SrLaRh2O6 (Pmn21, no. 31) by DFT-r2SCAN -> Rh atomic magnetic moment μ(Rh) 0.27 Bohr magnetons
CuCrTaO6 (P42nm) by r2SCAN+U -> Cu atomic magnetic moment μ(Cu) 0.99 Bohr magnetons, Cr atomic magnetic moment μ(Cr) -1.66 Bohr magnetons
HgRhTeO6 (C2/c, no. 15) by DFT-r2SCAN -> Rh atomic magnetic moment μ(Rh) 0.47 Bohr magnetons
SrLaMnFeO6 (Cm, no. 8) by r2SCAN+U -> Mn atomic magnetic moment μ(Mn) 2.78 Bohr magnetons, Fe atomic magnetic moment μ(Fe) 3.91 Bohr magnetons
ScCrFe (C2/m, no. 12) by DFT-r2SCAN -> Sc atomic magnetic moment μ(Sc) -0.38 Bohr magnetons, Fe atomic magnetic moment μ(Fe) 2.46 Bohr magnetons
Fe3Al (P2/m, no. 10) by DFT-r2SCAN -> Al atomic magnetic moment μ(Al) -0.11 Bohr magnetons
C2H7CeO8S (P-1) by r2SCAN+rVV10 -> Ce atomic magnetic moment μ(Ce) 0.95 Bohr magnetons
KPuVO5 (C2/c) by DFT-r2SCAN -> Pu atomic magnetic moment μ(Pu) 3.44 Bohr magnetons, V atomic magnetic moment μ(V) 0.03 Bohr magnetons
CmCuZnP2 (P3m1, no. 156) by DFT-r2SCAN -> magnetic moment per Cm site 6.69 Bohr magnetons
FePt3Al (C2/c, no. 15) by DFT-r2SCAN -> Fe atomic magnetic moment μ(Fe) 3.37 Bohr magnetons
V2FeRh3 (Cmmm, no. 65) by DFT-r2SCAN -> V atomic magnetic moment μ(V) -1.25 Bohr magnetons, Fe atomic magnetic moment μ(Fe) 2.99 Bohr magnetons
BiCmTe3 (R3m, no. 160) by r2SCAN+rVV10 -> magnetic moment per Cm site 6.83 Bohr magnetons
KCaPuCl6 (P-31c, no. 163) by r2SCAN+rVV10 -> Pu atomic magnetic moment μ(Pu) 4.71 Bohr magnetons
K2GdIrO6 (Fm-3m) by DFT-r2SCAN -> Gd atomic magnetic moment μ(Gd) 6.81 Bohr magnetons, Ir atomic magnetic moment μ(Ir) -0.72 Bohr magnetons, O atomic magnetic moment μ(O) -0.12 Bohr magnetons
K2VF5·H2O (C2/c, no. 15) by r2SCAN+U -> V atomic magnetic moment μ(V) 1.52 Bohr magnetons
Rb3KCr2Cl9 (P-3m1) by r2SCAN+U+rVV10 -> Cr atomic magnetic moment μ(Cr) 3.10 Bohr magnetons